sodium-doped SnS with a dopant concentration of 10^18.1 cm⁻³, annealed at 350 °C after growth at 350 °C, an anion share of 1 and a hydrogen partial pressure of 10^−4 bar / HSE (33% exact exchange) defect energies in mass action (remark: hydrogen from H2 or its compound with the anion, whichever gives it the lower chemical potential) / log10 of the holes per cm³: 18.49 / log10 of the solubility per cm³: 19.25 / supersaturation: -0.242 eV
cadmium in Al4Ga32N36 / VASP (HSE06 on PBE+U geometries) / log10 of the hole capture coefficient: -8.38 cm³/s / radiative electron capture coefficient: 0.463 10⁻¹³ cm³/s